{"formula": "initially clean Al(111) with 3.6 O atoms added per nm²", "case": "recoil ejection of AlO from the surface, recoil of 12.33 eV along the outward normal given to the entire AlO group with the ligands it shares with neighbours, 6 Al–Al, 1 Al–O and 2 O–Al surface bonds, Al 0.61 Å beneath the top atom, cell area 0.83 nm², 0 K, one trajectory", "xc": "r²SCAN molecular dynamics", "kinetic energy of the AlO along the normal (at 7.28 fs) [eV]": 11.41, "kinetic energy of the AlO along the normal (at 14.6 fs) [eV]": 9.88, "kinetic energy of the AlO along the normal (at 22.01 fs) [eV]": 8.27, "kinetic energy of the AlO along the normal (at 31.16 fs) [eV]": 6.55, "kinetic energy of the AlO along the normal (at 40.97 fs) [eV]": 5.23, "kinetic energy of the AlO along the normal (at 51.33 fs) [eV]": 4.22}